Computed values

- rhombohedral PbHfO$_{2}$F$_{2}$ (No. 160): WC volume 14 Å³/atom
- monoclinic La$_{4}$S$_{5}$O (No. 8), -3.6% biaxial strain in the (001) plane, other dimensions held: GGA-PBE mean distance to the nearest neighbour 2.645 Å, shortest distance from S to its first shell of neighbours 2.754 Å, longest distance from S to its first shell of neighbours 3.375 Å